First-principles data

Zn on Si's site next to interstitial Cr in diamond cubic Si in Fd-3m (charge -1, spin 5/2, about C3v symmetry, nucleus: Zn with 4 Si at 2.28 to 2.45 Å and 1 Cr at 2.48 Å, part of the defect, 2.48 Å from the atom with the most spin) was studied in r²SCAN on HSE06 geometries, where its CQ(⁶⁷Zn) equals -26.2 MHz and its ∫(ρ↑ − ρ↓) dV over the atom's Voronoi cell equals 0.050 electrons.
Within PBEsol on HSE06 geometries, the V(O)–Ag(Zn) pair in wurtzite ZnO in #186 (charge 0, spin 1/2, about Cs symmetry, nucleus: Zn with 3 O at 1.93 to 1.94 Å, 2.79 Å from the atom with the most spin) (remark: this charge is never the stable one) is found to have a CQ(⁶⁷Zn) of 38.7 MHz and a ∫(ρ↑ − ρ↓) dV over the atom's Voronoi cell of 0.095 electrons.
Within DFT-HSE06, Sn on Ga's site next to Zn on Ga's site in beta-Ga2O3 in C2/m (charge +1, spin 1/2, on the Ga site with 4 O at a mean 1.84 Å and the Ga site with 6 O at a mean 2.00 Å, about Cs symmetry, nucleus: Zn with 4 O at 1.87 to 2.02 Å, part of the defect, 2.02 Å from the atom with the most spin) is found to have a CQ(⁶⁷Zn) of 28.4 MHz, an asymmetry of the EFG tensor of 0.76, a ∫(ρ↑ − ρ↓) dV over the atom's Voronoi cell of 0.016 electrons, a l = 0 projected spin population in the atom's PAW sphere of -0.005 electrons, a p-projected spin magnetization within the atom's PAW sphere of -0.004 electrons and a d contribution to the site's PAW-sphere spin magnetisation of 0.025 electrons.
Within PBEsol on HSE06 geometries, the Zn(Ga)–Mn(Ga) pair in wurtzite GaN (charge -1, spin 2, about Cs symmetry, nucleus: Zn with 4 N at 2.02 to 2.09 Å, part of the defect, 3.11 Å from the atom with the most spin) is found to have a CQ(⁶⁷Zn) of 10.4 MHz and a ∫(ρ↑ − ρ↓) dV over the atom's Voronoi cell of 0.002 electrons.
Within DD-PBE0 on HSE06 geometries, the N(O)–N(O) pair in Ga1 In1 O4 Zn1 in #10 (Ga and Zn ordered in rows, charge -1, spin 1/2, on the O site with 2 Ga and 2 Zn at a mean 2.03 Å and the O site with 2 Ga and 2 Zn at a mean 2.03 Å, about C1 symmetry, nucleus: Zn with 1 N at 1.98 Å and 3 O at 1.98 to 2.01 Å, 1.98 Å from the atom with the most spin) is found to have a CQ(⁶⁷Zn) of -13.5 MHz and a ∫(ρ↑ − ρ↓) dV over the atom's Voronoi cell of 0.004 electrons.
Mg on Al's site next to Zn on Al's site in wurtzite AlN in P63mc (charge +1, spin 3/2, about C1 symmetry, nucleus: Zn with 4 N at 1.92 to 2.07 Å, part of the defect, 4.92 Å from the atom with the most spin) was studied in PBEsol on HSE06 geometries (remark: the ground state is unsure), where its CQ(⁶⁷Zn) equals -23.9 MHz and its ∫(ρ↑ − ρ↓) dV over the atom's Voronoi cell equals 0.121 electrons.
Within DD-PBE0 on HSE06 geometries, the Zn(In)–N(O) pair in cubic In2O3 (charge -1, spin 1/2, on the In site with 6 O at a mean 2.19 Å, about C1 symmetry, nucleus: Zn with 5 O at 2.01 to 2.22 Å, part of the defect, 2.63 Å from the atom with the most spin) (remark: the sign means little, as η is near 1) is found to have a CQ(⁶⁷Zn) of 10.9 MHz.